1. Ga3Fe2Mn (space group Cmmm, orthorhombic), Co_Fe, 1 of 12 replaced: HSE near-Fermi-level density of states (DOS, window half-width ≈ 0.4 eV) 0.249 states/eV per atom, spin polarization around the Fermi energy 0.52 %, net magnetic moment of the simulation cell (spin only) 0.523 Bohr magnetons, max. atomic spin moment m_s 3.907 Bohr magnetons
2. Ga4NPAs2 (space group Pmm2, orthorhombic): r²SCAN (remark: doubtful: the average over energy may be far from the value at the Fermi level itself, and can even change the other way) near-Fermi-level density of states (DOS, window half-width ≈ 0.4 eV) 0.026 states/eV per atom
3. TaNbW2S8 (space group P3m1), neutral W vacancy (site 2 of 2), 36-atom cell: rev-vdW-DF2 near-Fermi-level density of states (DOS, window half-width ≈ 0.4 eV) 0.406 states/eV per atom
4. Rh2PtAl4 (space group C2/m): optB88-vdW near-Fermi-level density of states (DOS, window half-width ≈ 0.4 eV) 0.285 states/eV per atom